Se (selenium) (#12) / optB88-vdW (remark: doubtful: the k-mesh, or the interpolation on it, may be too coarse) / average DOS within approximately ±0.2 eV of the Fermi level 0.173 states/eV per atom / avg. Fermi velocity vF 5.336 10⁵ m/s
HfNbGe4 (#22) / PET-MAD-S 1.6 (machine-learned potential) / volume per atom 17 Å³/atom
MgHg3Se4 (Pm) / r2SCAN (remark: doubtful: the gap is so narrow that the bands may be crossed or inverted) / calculated minimum direct energy gap 0.138 eV
ordered VS1.75Se0.25 (#160), on the lattice of Hf4S7Se / r2SCAN / magnetization M 0.3 μB per atom
La2O3 (R-3c) / PBE+D3(BJ) (remark: doubtful: it includes the strain energy of another functional's geometry) / ΔE relative to Ia-3 46.80 meV atom⁻¹
ScAgTe2 (#160) / PBE / effective mass of electrons 0.58 mₑ
Ba2IrO4 (I4/mmm), +3% uniaxial strain along [100] / MACE-MPA-0 (machine-learned potential) / lowest Γ-point phonon frequency excluding acoustic modes (imaginary reported as negative) 63.90 1/cm
ordered Hf0.5Zr0.5GeO4 (#82), -0.8% biaxial strain in the (001) plane / MACE-MPA-0+D3(BJ) (machine-learned potential) / strain energy per atom 1.821 meV atom⁻¹ / average in-plane stress (tensile positive) -3.481 GPa